Calculated properties

Formula & Space group & System & Method & Remark & Result & lab value \\
\hline
sodium titanium oxide (Na$_{2}$TiO$_{3}$) & C2/c & - & GGA-PBEsol & - & energy of formation -2.47 eV/atom & Na2TiO3 (phase not stated): formation enthalpy = -380 kcal/mol (298 K) \\
Ni$_{4}$GeSi (100) surface & Pmn2$_{1}$ & 5.6 Å film & LDA & - & work function 4.94 eV & - \\
intermetallic In$_{3}$GaBi$_{4}$ (001) surface & I-42m & 4.9 Å film & GGA-PBEsol & - & surface energy 0.31 J/m2 & - \\
Hf$_{2}$SiSn & P2$_{1}$/m & - & PET-MAD-S 1.6 (machine-learned potential) & without LO-TO splitting & top optical phonon 371 cm-1 & - \\
TiSnSe4 & Pmn21 & sheet, 4 layers & rVV10 & - & mean distance to the nearest neighbour 2.630 Å; height between the outermost atoms 21.49 Å; mean spacing of the layers 6.100 Å & - \\
wurtzite beryllium monoxide (10-10) surface & P6$_{3}$mc & 9.3 Å film & LDA & doubtful: it includes the strain energy of another functional's geometry & surface energy 2.08 J/m2 & - \\
Si$_{2}$CGe & P3m1 & - & GGA-PBEsol & - & density of states within about 0.2 eV of the Fermi level 0.192 states/eV per atom & - \\
InGaZnO$_{4}$ (indium gallium zinc oxide) & R3m & (11-20) surface plane, 6.7 Å film & GGA-PBEsol & - & ionization energy 6.47 eV & - \\
Sn$_{2}$S$_{3}$Se & Pmc2$_{1}$ & sheet, 2 layers & optB88-vdW & - & computed smallest direct gap 0.914 eV & - \\
scandium gallium aluminum oxide (ScGaAl$_{2}$O$_{6}$) & R3 & - & GGA-PBE & doubtful & hole mass (harmonic mean over directions) 1.139 m_e & - \\
tin hafnium niobium sulfide (SnHfNb$_{2}$S$_{8}$) & P3m1 & neutral $\mathrm{V_{S}}$ (site 8 of 8), 48-atom cell, from the pure elements & LDA & doubtful: it includes the strain energy of another functional's geometry & defect formation energy 1.82 eV & - \\
Ir$_{2}$FeMnLaAs$_{12}$ & P-1 & - & GGA-PBEsol & doubtful: it includes the strain energy of another functional's geometry & energy of mixing from LaMn2Ir2As12 and LaFe2Ir2As12 in the C2/m structure -25.32 meV/atom & - \\